Simulation summary

[r2SCAN meta-GGA] K2TeSe2 (Imm2): calculated E_gap = 0.8 eV
[HSE06 hybrid DFT] MgSc2O4 (R3m): calculated E_gap = 5.9 eV
[r2SCAN meta-GGA] scandium niobium gallium silicide (ScNb4GaSi3) (Pc): calculated E_gap = 0.0 eV
[DD-RSH-CAM with spin-orbit coupling] BaAg2GeS4 (I-42m): calculated E_gap = 2.2 eV [observed: band gap = 2.12 eV (tetragonal)]
[HSE06 hybrid DFT] strontium tantalum oxide (SrTa2O6) (P-31m): calculated E_gap = 6.0 eV [observed: SrTa2O6 (orthorhombic, Pnma): band gap = 4.4 eV]
[r2SCAN meta-GGA] nickel hydride (Ni3H4) (Pm-3m): calculated E_gap = 0.0 eV
[HSE06 hybrid DFT] rubidium chromium iodide (RbCrI3) (C2/c): calculated E_gap = 2.3 eV
[HSE06 hybrid DFT] gold selenide (Au2Se) (Pn-3m): calculated E_gap = 2.8 eV